First-principles data

Crystal, System, Theory, Remark, Result
the aqueous cleavage of the Si-O bond of Si(OH)3-OSi(OH)3 (a cluster model of SiO2) by acid hydrolysis with H3O⁺, "1 further explicit water, etchant at 1 mol/L, associative path", ωB97M-V/C-PCM//B3LYP-D4, "this method missed its lab check; in ωB97M-V/SMD it lies below a neighboring minimum, so is no barrier from that side; with so few waters the separated reactants lie too high, so the etchant seems too reactive", "ΔG_TS1 referenced to the separate reactants (Si–O bond making and H transfer, T = 25 °C) 64.1 kJ/mol"
the aqueous cleavage of the Ge-Ge bond of GeH2(GeH3)-GeH3 (a cluster model of germanium) by water (helped by ethylenediamine), "3 further explicit waters, etchant at 1 mol/L, direct path with no adduct", ωB97M-V/C-PCM//B3LYP-D4, "this method missed its lab check; no saddle was found, so a constrained structure stands in for it", "Gibbs energy of the first transition state relative to the separated reactants (Ge-O forms, Ge-Ge breaks and 2 H transfers, 25 °C) 127.9 kJ/mol"
the aqueous cleavage of the Si-Sn bond of SiF3-SnH3 (a cluster model of SiGeSn) by F⁻, "3 further explicit waters, etchant at 1 mol/L, associative path", PBE0-D3(BJ)/SMD//B3LYP-D4, "this method missed its lab check; no saddle was found, so a constrained structure stands in for it", "first transition-state free energy referenced to the reactants at infinite separation (silicon–fluorine bond formation, 25 °C) 31.6 kJ/mol"
Si-F cleavage reaction between the OH⁻ anion and halogen-etched silicon in aqueous media (cluster model: SiH(SiH3)2-F), "3 extra explicit H2O, [etchant] = 1 M, associative pathway", ωB97M-V/C-PCM//B3LYP-D4, "this method missed its lab check; in ωB97M-V/SMD it lies below a neighboring minimum, so is no barrier from that side", "relative Gibbs free energy of TS1 (Si-O bond forming and 2 H transfers, 25 °C, separated reactants set to zero) 31.1 kJ/mol"
oxidation of the Si–H bond in SiH2F-H by HO2⁻ in water, "3 additional explicit water molecules, 1 M etchant, stepwise oxidation", LC-ωPBE-D3(BJ)/SMD//B3LYP-D4, "this method missed its lab check; in ωB97M-V/SMD it lies below a neighboring minimum, so is no barrier from that side", "first transition-state free energy referenced to the reactants at infinite separation (silicon–oxygen bond formation, 25 °C) 23.9 kJ/mol"
aqueous cleavage of the Si-Ge bond of Si(OSiH3)3-GeH3 (a cluster model of SiGe under its native oxide) by F⁻, "3 extra explicit H2O, [etchant] = 1 M, associative pathway", r²SCAN-D4/SMD//B3LYP-D4, "this method missed its lab check; in ωB97M-V/SMD it lies below a neighboring minimum, so is no barrier from that side", "first transition-state free energy referenced to the reactants at infinite separation (silicon–fluorine bond formation, 25 °C) 37.2 kJ/mol"
aqueous-phase oxidation of Si(SiH3)2F-SiH3 (a model cluster for silicon) by HO2⁻ at the Si-Si bond, "3 additional explicit water molecules, 1 M etchant, stepwise oxidation", r²SCAN-D4/SMD//B3LYP-D4, "this method missed its lab check; no saddle was found, so a constrained structure stands in for it", "first transition-state free energy referenced to the reactants at infinite separation (silicon–oxygen bond formation, 25 °C) 21.6 kJ/mol"
the aqueous cleavage of the Si-C bond of SiF3-CH3 (a cluster model of a low-k organosilicate) by HF, "1 further explicit water, etchant at 1 mol/L, associative path", r²SCAN-D4/SMD//B3LYP-D4, "this method missed its lab check; in ωB97M-V/SMD it lies below a neighboring minimum, so is no barrier from that side", "ΔG_TS1 referenced to the separate reactants (Si–F bond making and H transfer, T = 25 °C) 42.1 kJ/mol"
the aqueous cleavage of the Si-O bond of Si(OSi(OH)3)2(OH)-OSi(OH)3 (a cluster model of SiO2) by water, "3 further explicit waters, in pure water, associative path", ωB97M-V/SMD//B3LYP-D4, "this method missed its lab check; in ωB97M-V/SMD it lies below a neighboring minimum, so is no barrier from that side", "ΔG_TS1 referenced to the separate reactants (Si–O bond making and H transfer, T = 25 °C) 68.5 kJ/mol"
wet-etch step in which H3PO4 in water breaks the Si-O bond of SiF3-OGe(OH)3 (cluster model of the oxide formed on SiGe), "3 extra explicit H2O, [etchant] = 1 M, associative pathway", ωB97M-V/C-PCM//B3LYP-D4, "this method missed its lab check; in ωB97M-V/SMD it lies below a neighboring minimum, so is no barrier from that side", "first transition-state free energy referenced to the reactants at infinite separation (silicon–oxygen bond formation, 25 °C) 9.9 kJ/mol; ΔG(isolated reactants → H-transfer TS4) at 25 °C 32.4 kJ/mol"
aqueous-phase Si–O bond scission by F⁻ in the SiF3-OGe(OH)3 model cluster for the oxide of SiGe, "3 extra explicit H2O, [etchant] = 1 M, associative pathway", r²SCAN-D4/SMD//B3LYP-D4, "this method missed its lab check; no saddle was found, so a constrained structure stands in for it; in ωB97M-V/SMD it lies below a neighboring minimum, so is no barrier from that side", "first transition-state free energy referenced to the reactants at infinite separation (silicon–fluorine bond formation, 25 °C) 1.8 kJ/mol"
the aqueous cleavage of the Ge-H bond of GeH(SiH3)F-H (a cluster model of SiGe) by HF, "3 further explicit waters, etchant at 1 mol/L, associative path", r²SCAN-D4/SMD//B3LYP-D4, "this method missed its lab check; in ωB97M-V/SMD it lies below a neighboring minimum, so is no barrier from that side", "relative Gibbs free energy of TS1 (Ge-F bond forming and 2 H transfers, 25 °C, separated reactants set to zero) 27.1 kJ/mol"